- non-crystalline In–Ga–Zn oxide with [In]:[Ga]:[Zn] = 1:3:6, Ga atom (bonded to 4 O at 1.82 to 1.87 Å), defect-free, quenched sample 6: r2SCAN (remark: such values missed their lab check; a learned potential made the glass) quadrupole coupling C_Q of ⁷¹Ga 10.3 MHz, field-gradient asymmetry η 0.38
- non-crystalline In–Ga–Zn oxide with [In]:[Ga]:[Zn] = 3:1:1, O atom (bonded to 3 In and 1 Zn; 3.51 Å from the defect) at interstitial H (charge -1; as a hydroxyl; nearest metals Ga at 2.4 Å, In at 2.5 Å, In at 2.6 Å, Ga at 2.9 Å and In at 3.1 Å): r2SCAN (remark: such values missed their lab check; a learned potential made the glass; it may ionize in a larger cell; metals trap two of the electrons, and in HSE06 such forms are almost never as stable as charge +1; includes a lasting rearrangement of the glass) quadrupole coupling C_Q of ¹⁷O 2.89 MHz, field-gradient asymmetry η 0.46
- ordered GeSe0.75S0.25 [P-1, triclinic], Sb-for-S substitution, an ordered alloy: r²SCAN+rVV10 distance from the Sb atom to its nearest neighbour, Ge (charge -1) 2.69 Å, displacement of the Sb atom from the lattice site (charge -1) 0.23 Å
- non-crystalline In–Ga–Zn oxide with [In]:[Ga]:[Zn] = 2:3:1, Ga atom (bonded to 4 O; 3.83 Å from the defect) at an O vacancy holding one H (charge -1; as H on metal; the missing O was bonded to 1 In, 2 Ga and 1 Zn; nearest metals Ga at 1.6 Å, Ga at 1.8 Å, Zn at 2.5 Å, In at 2.8 Å and Ga at 3.3 Å): LAK on r²SCAN geometries (remark: such values missed their lab check; a learned potential made the glass; metals trap two of the electrons, and in HSE06 such forms are almost never as stable as charge +1) quadrupole coupling C_Q of ⁷¹Ga -22.7 MHz